Ga4 Ti5 [No. 193]; DFT-r2SCAN; relative change in magnetic moment per unit volumetric strain, (dM/M)/(dV/V): 3.62; bulk modulus: 118 GPa
Fe1 Ir4 P3 Y2 [No. 115]; DFT-r2SCAN; relative change in magnetic moment per unit volumetric strain, (dM/M)/(dV/V): 0.96; bulk modulus: 203 GPa